* Au₃InSnBi (space group #146), +3.6% shear strain between [11-20] and [1-100]: PBEsol lowest zone-center optical phonon frequency (negative if imaginary) 32.60 cm⁻¹